First-principles data

r²SCAN gives Pt with Hg in solid solution (500 K) a GB segregation energy at the energetically preferred site of -0.680 eV and a solute misfit volume of 4.074 Å³.